## a-InGaZnO₄ with interstitial H, average over samples, Fermi energy at the conduction band bottom, with respect to ½H₂
HSE06 (relaxed in HSE06) results
remark: a learned potential made the glass; the activation energy is too high, to judge by measurements
sum of the lowest formation energy and the long-range migration barrier, charge +1: 0.31 eV